Calculated properties

[MACE-MPA-0+D3(BJ) (machine-learned potential)] BaScCuSe3 (Cmcm): formation energy = -1.5 eV per atom
[PBEsol] ZnCd3Te4 (P-43m): formation energy = -0.4 eV per atom
[r2SCAN] UPS (P4/nmm) (remark: doubtful: it includes the strain energy of another functional's geometry): formation energy = -1.4 eV per atom
[WC] MgCdZn2Si2O8 (Pm) (remark: doubtful: it includes the strain energy of another functional's geometry): formation energy = -2.1 eV per atom
[PET-OMat-S (machine-learned potential)] In3Ga2Te3Se2 (I4/mmm): formation energy = -0.3 eV per atom
[HSE06] TiTa2Ru4Al (R-3m) (remark: doubtful: it includes the strain energy of another functional's geometry): formation energy = -0.9 eV per atom
[PET-MAD-S 1.6 (machine-learned potential)] Mg4NbPd5 (P4/mmm): formation energy = -0.6 eV per atom
[BEEF-vdW] TiNb5Ni6 (Immm) (remark: doubtful: it includes the strain energy of another functional's geometry): formation energy = -0.2 eV per atom
[PBEsol] Cr2Fe (Fmmm): formation energy = 0.0 eV per atom
[HSE06] RuIrPd (P3m1) (remark: doubtful: it includes the strain energy of another functional's geometry): formation energy = 0.0 eV per atom
[rev-vdW-DF2] BiSbSTe2 (Cm): formation energy = -0.2 eV per atom
[RPA@PBEsol] Fe4Ni3Pt (I4/mmm) (remark: doubtful: it includes the strain energy of another functional's geometry): formation energy = -0.1 eV per atom